[PBEsol on HSE06 geometries] rutile SnO2 (space group P42/mnm), Nb_Sn–Zn_Sn, charge 0, spin 1/2, about Cs symmetry, nucleus: Nb with 6 O at 1.84 to 2.10 Å, part of the defect, 4.91 Å from the atom with the most spin (remark: not checked against measurements): ⁹³Nb quadrupole coupling constant e²Qq/h = -31.3 MHz
[r²SCAN on HSE06 geometries] monoclinic HfO2, Al_Hf–Nb_Hf, charge +1, spin 1/2, about C1 symmetry, nucleus: Nb with 7 O at 1.94 to 2.27 Å, part of the defect, 4.04 Å from the atom with the most spin (remark: not checked against measurements; a lower, rearranged state exists): ⁹³Nb quadrupole coupling constant e²Qq/h = -82.4 MHz